Simulation summary

With r²SCAN, we obtain for WNbS2Se2 (P3m1) a density of states N(E) averaged over approximately EF ± 0.2 eV of 0.450 states/eV per atom.
Calculations on CuO (cupric oxide) (P4_2/mmc) (biaxially strained by -4.5% in the (001) plane) with GGA-PBEsol yield a density of states N(E) averaged over approximately EF ± 0.2 eV of 0.577 states/eV per atom and an average Fermi velocity of 2.898 10⁵ m/s.
Calculations on SrHg2SnO5 (P3m1) with r2SCAN+D3(BJ) (remark: doubtful) yield a density of states N(E) averaged over approximately EF ± 0.2 eV of 0.047 states/eV per atom.
Calculations on FePdNi2 (R3m) (under uniaxial strain of -1% in the [0001] direction) with GGA-PBEsol yield a density of states N(E) averaged over approximately EF ± 0.2 eV of 1.208 states/eV per atom, an average Fermi velocity of 2.628 10⁵ m/s, a spin polarisation of the electronic states near the Fermi level of -67.69 %, a largest local magnetic moment (spin contribution) of 2.686 μB, a strain energy per atom of 1.290 meV/atom and a tension-positive uniaxial stress of -3.202 GPa.
Calculations on AuCuV2O4 (P-6m2) (under an applied pressure of 15 GPa) with GGA-PBE yield a density of states N(E) averaged over approximately EF ± 0.2 eV of 0.550 states/eV per atom, a spin polarisation of the electronic states near the Fermi level of 1.77 % and a largest local magnetic moment (spin contribution) of 0.391 μB.
With GGA-PBEsol, we obtain for rutile FeF2 (P42/mnm) (on the lattice of MnF2) a density of states N(E) averaged over approximately EF ± 0.2 eV of 1.404 states/eV per atom, a spin polarisation of the electronic states near the Fermi level of -100 % and a largest local magnetic moment (spin contribution) of 3.431 μB. When unstrained FeF2 (P42/mnm) is measured, the ordered moment is 4 μB (for Fe, 23 K).
With GGA-PBE, we obtain for TaNb2N3 (I4/mmm) a density of states N(E) averaged over approximately EF ± 0.2 eV of 0.459 states/eV per atom.
Calculations on CdZn2Sn (F-43m) with LDA (remark: doubtful) yield a density of states N(E) averaged over approximately EF ± 0.2 eV of 0.346 states/eV per atom.
Calculations on Pb2SbNbTe6 (P-3m1) with GGA-PBEsol yield a density of states N(E) averaged over approximately EF ± 0.2 eV of 0.630 states/eV per atom.
Calculations on GeSi4C5 (R3m) (under an applied pressure of 10 GPa) with SCAN yield a density of states N(E) averaged over approximately EF ± 0.2 eV of 0.137 states/eV per atom.
With GGA-PBEsol, we obtain for body-centered cubic lead a density of states N(E) averaged over approximately EF ± 0.2 eV of 0.580 states/eV per atom and an average Fermi velocity of 13.41 10⁵ m/s.
With r²SCAN, we obtain for Ti2VTa2C5 (R-3m) (biaxially strained by +1.5% in the (0001) plane) (remark: doubtful: the k-mesh, or the interpolation on it, may be too coarse) a density of states N(E) averaged over approximately EF ± 0.2 eV of 0.351 states/eV per atom.
With GGA-PBE, we obtain for Ba3Al2Si2 (Immm) (biaxially strained by -3% in the (100) plane) a density of states N(E) averaged over approximately EF ± 0.2 eV of 0.459 states/eV per atom, a strain energy per atom of 15.12 meV/atom and a ⟨σ∥⟩ (tension positive) of -2.698 GPa.
Calculations on gamma-titanium aluminide with r²SCAN yield a density of states N(E) averaged over approximately EF ± 0.2 eV of 0.806 states/eV per atom, an average Fermi velocity of 4.045 10⁵ m/s, a G_Hill of 77.54 GPa, a Hill-averaged Young's modulus of 191.8 GPa, a second-order elastic constant C11 of 212.4 GPa and a second-order elastic constant C12 of 64.63 GPa. As measured, TiAl (L1_0 (gamma), P4/mmm) has a Young's modulus of 174.1 GPa (polycrystal, 298 K, single-phase, composition off-stoichiometric, electropolished, tensile test). As measured, TiAl (γ, P4/mmm) has a shear modulus of 70.1 GPa.
With GGA-PBE, we obtain for FePt2Ni (P4/mmm) a density of states N(E) averaged over approximately EF ± 0.2 eV of 0.789 states/eV per atom, an average Fermi velocity of 3.712 10⁵ m/s, a spin polarisation of the electronic states near the Fermi level of -54.41 % and a largest local magnetic moment (spin contribution) of 3.182 μB.
Calculations on InAu2Sb3 (P3m1) with GGA-PBE yield a density of states N(E) averaged over approximately EF ± 0.2 eV of 0.573 states/eV per atom.